DFT results

PbNpZrO6 (P-31c); DFT (r2SCAN); magnetisation 0.082 T
Cs2LaUSe4 (P2/m, No. 10); r2SCAN+rVV10; magnetisation 0.13 T
Fr3PuF7 (Cm, No. 8); DFT (r2SCAN); magnetisation 0.17 T
Mn(SO4)(OH)·2H2O (P21/c, No. 14); r2SCAN+U+rVV10; magnetisation 0.37 T
FePd6Pt2 (P42/mnm); DFT (r2SCAN); magnetisation 0.56 T; spin polarisation at Fermi level -39 %
Ba2Sc2Bi2S (I4/mmm); r2SCAN+rVV10; magnetisation 0.067 T; spin polarisation at Fermi level 60 %
V3BrCl7 (Cm, No. 8); r2SCAN+U+rVV10; magnetisation 0.32 T
Ni9In2Ga (P4/mmm, No. 123); DFT (r2SCAN); magnetisation 0.22 T; spin polarisation at Fermi level -64 %
Li3Y2MnS6 (P-1, No. 2); DFT (r2SCAN); magnetisation 0.20 T
Hf4Ni15Al (P4/mmm, No. 123); DFT (r2SCAN); magnetisation 0.012 T; spin polarisation at Fermi level -63 %
Ag2Cr2RhS6 (C2/m, No. 12); DFT (r2SCAN); magnetisation 0.26 T; spin polarisation at Fermi level 96 %
CoCu (R-3m, No. 166); DFT (r2SCAN); magnetisation 0.95 T; spin polarisation at Fermi level -49 %
RhPt2Cu (R-3m, No. 166); DFT (r2SCAN); magnetisation 0.19 T; spin polarisation at Fermi level -8 %
VMo2Mn5B2 (P4/mbm, No. 127); DFT (r2SCAN); magnetisation 0.60 T; spin polarisation at Fermi level 1 %
Ba5Ca6 (Immm, No. 71); DFT (r2SCAN); magnetisation 0.002 T; spin polarisation at Fermi level -7 %
Cs2NpBr2Cl4 (I4/mmm, No. 139); r2SCAN+rVV10; magnetisation 0.12 T